DFT results

GaN(10-10), with one NH2 on each top Ga and one H on each top N, after replacing 4.1 NH2 per nm² by Cl, removal of one surface atom as GaCl3(g), 0.99 nm² cell
functional: HSE06//r2SCAN+rVV10
remark: not checked against measurements; an upper bound
removal energy at the easiest site found, with any ligands taken from the surface: 8.88 eV

I/Au(100) with 5.9 I atoms nm⁻² adsorbed on the originally clean surface, removal of one surface atom as AuI(g), 1.34 nm² supercell
functional: RPBE//r2SCAN+rVV10
remark: not checked against measurements; an upper bound
removal energy at the easiest site found, with any ligands taken from the surface: 1.30 eV

diamond(111), with one H on each top C atom, after adsorbing 4.6 H per nm², removal of one surface atom as CH4(g), 0.88 nm² supercell
functional: rev-vdW-DF2//r2SCAN+rVV10
remark: not checked against measurements; a rebuilt layer, which a real surface needn't reach; an upper bound
removal energy at the easiest site found, with any ligands taken from the surface: 2.50 eV

rearranged form of hydroxylated tetragonal SrTiO3(001), SrO-ended, with OH that bridge two Sr and lattice OH, after replacing 5.0 OH per nm² by F, removal of one surface atom as SrF2(g), 1.21 nm² cell
functional: rev-vdW-DF2//r2SCAN+rVV10
remark: not checked against measurements; an upper bound
removal energy at the easiest site found, with any ligands taken from the surface: 3.83 eV

initially bare 4H-SiC(11-20) after adsorption of 7.5 S per nm², removal of one surface atom as SiS(g), 1.07 nm² supercell
functional: r2SCAN+rVV10
remark: not checked against measurements; an upper bound
removal energy at the easiest site found, with any ligands taken from the surface: 5.91 eV

O adsorbed at 17.7 per nm² on H-terminated Ge(110) (one H on each top Ge), removal of one surface atom as GeO(g), 1.36 nm² supercell
functional: HSE06//r2SCAN+rVV10
remark: not checked against measurements; a rebuilt layer, which a real surface needn't reach; an upper bound
removal energy at the easiest site found, with any ligands taken from the surface: 3.41 eV

rearranged, otherwise clean β-Si3N4(0001) slab with HF adsorbed at an areal density of 4.7 nm⁻², removal of one surface atom as NH3(g), 1.50 nm² supercell
functional: RPBE//r2SCAN+rVV10
remark: not checked against measurements; a rebuilt layer, which a real surface needn't reach; an upper bound
removal energy at the easiest site found, with any ligands taken from the surface: 4.63 eV

initially bare wurtzite ZnO(10-10), after adsorbing 11.9 H per nm², removal of one surface atom as H2O(g), 1.34 nm² cell
functional: HSE06//r2SCAN+rVV10
remark: not checked against measurements; a rebuilt layer, which a real surface needn't reach; an upper bound
removal energy at the easiest site found, with any ligands taken from the surface: 1.90 eV

hydroxylated monoclinic ZrO2 (001) surface with 7.5 bridging OH/nm², after uptake of 5.6 HF/nm², removal of one surface atom as ZrF4(g), 1.07 nm² supercell
functional: HSE06//r2SCAN+rVV10
remark: not checked against measurements; a lower structure may exist; a rebuilt layer, which a real surface needn't reach; an upper bound
removal energy at the easiest site found, with any ligands taken from the surface: 5.39 eV

initially unpassivated cubic TaN(100) with fluorine adsorbed to an areal density of 20.8 atoms/nm², removal of one surface atom as NF3(g), 0.77 nm² supercell
functional: rev-vdW-DF2//r2SCAN+rVV10
remark: not checked against measurements; a rebuilt layer, which a real surface needn't reach; an upper bound; r2SCAN+rVV10's magnetism here may be an artefact; the slab may be too thin; the starting surface has a lower form
removal energy at the easiest site found, with any ligands taken from the surface: 14.31 eV

rearranged form of bare β-Ga2O3(010), after adsorbing 10.2 HCl per nm², removal of one surface atom as GaCl3(g), 1.37 nm² cell
functional: RPBE//r2SCAN+rVV10
remark: not checked against measurements; a rebuilt layer, which a real surface needn't reach; an upper bound
removal energy at the easiest site found, with any ligands taken from the surface: -0.04 eV

I/W(110) with 1.2 I atoms nm⁻² adsorbed on the originally clean surface, removal of one surface atom as W(g), 0.85 nm² supercell
functional: r2SCAN+rVV10
remark: not checked against measurements; an upper bound
removal energy at the easiest site found, with any ligands taken from the surface: 9.82 eV

initially bare α-Al2O3(1-102), after adsorbing 8.2 HBr per nm², removal of one surface atom as AlBr3(g), 1.22 nm² cell
functional: RPBE//r2SCAN+rVV10
remark: not checked against measurements; a rebuilt layer, which a real surface needn't reach; an upper bound
removal energy at the easiest site found, with any ligands taken from the surface: 0.65 eV

initially bare InP(110), after adsorbing 4.1 Br per nm², removal of one surface atom as PBr3(g), 1.47 nm² cell
functional: rev-vdW-DF2//r2SCAN+rVV10
remark: not checked against measurements; a rebuilt layer, which a real surface needn't reach; an upper bound
removal energy at the easiest site found, with any ligands taken from the surface: 5.35 eV

rearranged form of fluorinated rutile TiO2(110), with terminal F and bridging F, after adsorbing 5.2 HF per nm², removal of one surface atom as TiF4(g), 1.15 nm² cell
functional: RPBE//r2SCAN+rVV10
remark: not checked against measurements; a rebuilt layer, which a real surface needn't reach; an upper bound; sensitive to the slab's thickness
removal energy at the easiest site found, with any ligands taken from the surface: 0.03 eV

restructured C54 TiSi2(001) with 23.0 O nm⁻² adsorbed on the initially bare surface, removal of one surface atom as SiO(g), 1.57 nm² supercell
functional: RPBE//r2SCAN+rVV10
remark: not checked against measurements; a rebuilt layer, which a real surface needn't reach; an upper bound
removal energy at the easiest site found, with any ligands taken from the surface: 4.15 eV